* cubic metallic rhodium (Rh) [Fm-3m], tensile axis ∥ [210], all other σij = 0: r2SCAN lateral strain in the [001] direction at 1% elongation -0.4 %, lateral strain in the [001] direction at 2.5% elongation -0.9 %, lateral strain in the [001] direction at 5% elongation -1.8 %, lateral strain in the [001] direction at 7.5% elongation -2.8 %, lateral strain in the [001] direction at 8.8% elongation -3.5 %, lateral strain in the [001] direction at 10% elongation -4.2 %
* the gas-phase dissociative ionization e⁻ + Nb(NMe2)2 → Nb(NMe2) + NMe2⁺ + 2 e⁻: ωB97M-V//ωB97X-D3(BJ) (remark: not checked against measurements; a ground state's spin is unsure; the ion is taken intact, though it has a lower isomer) thermodynamic threshold energy at 0 K 12.35 eV
* prereaction complex for the ligand exchange Al(CH3)2Cl(g) + SiH3N(CH3)2(g) → Al(N(CH3)2)(CH3)Cl(g) + SiH3CH3(g), 2S+1 = 1: ωB97X-D3(BJ) interatomic distance R(Al-C) for the bond cleaved during the reaction 1.96 angstrom, Mayer bond order for the aluminum–carbon bond that undergoes cleavage in the reaction 1.09, interatomic distance R(Si-N) for the bond cleaved during the reaction 1.80 angstrom, Mayer bond order for the silicon–nitrogen bond that undergoes cleavage in the reaction 0.86, d(Al–N) for the bond formed by the reaction 2.04 angstrom, Mayer bond order of the Al–N bond formed in the reaction 0.49
* cubic carbon (C) [Fd-3m], pair made of a single vacancy and a H interstitial defect, lowest-energy configuration for each charge state: HSE06 donor level (+1/0) above Ev 0.56 eV, pressure coefficient of ε(+1/0) − EV 1 meV/GPa, pressure coefficient of the energy separation from the (+1/0) level up to the CBM 4 meV/GPa
* reaction Cu(acac)* → Cu* + acac* on Al-terminated θ-CuAl2(001), acac: acetylacetonate: harmonic transition-state theory on rev-vdW-DF2 (remark: this method missed its lab check on barriers; the surface itself rearranges; the saddle has no imaginary mode on a rigid slab) base-10 logarithm of the forward reaction rate constant in s⁻¹ at 200 °C 10.2, base-10 logarithm of the forward reaction rate constant in s⁻¹ at 300 °C 10.6, base-10 logarithm of the forward reaction rate constant in s⁻¹ at 400 °C 11.0, lg(k_rev/s⁻¹) at 300 °C, site-normalised, unit coverages 8.3
* intermediate in the aqueous cleavage of the Si-O bond of Si(OH)2(O⁻)-OSiH3 (a cluster model of SiO2 in an alkali) by water, 3 further explicit waters, in pure water, associative path; at this point: adduct: B3LYP-D4/C-PCM internuclear distance of the scissile Si–O bond to the leaving group 1.771 angstrom
* monoclinic tetraboron carbide (B4C) [Cm], F-for-C substitution, Wyckoff 2a site with 4 B neighbours, mean distance 1.56 Å, under the most favourable growth conditions, Δμ_F = -4 eV and Δμ_C = -0.55 eV relative to the elemental phases: r²SCAN with HSE06 band edges (remark: an unsure finite-size correction; not checked against measurements) formation energy in the +3 charge state with the Fermi level at the valence band maximum 2.83 eV
* Ti adatom on free-standing 1L 1H-MoSe2 with one top-face Se atom exchanged for O: rev-vdW-DF2 on r²SCAN+rVV10 geometries (remark: not checked against measurements; assumes that the spin changes freely) through-plane migration barrier across the sheet from the deepest site 1.58 eV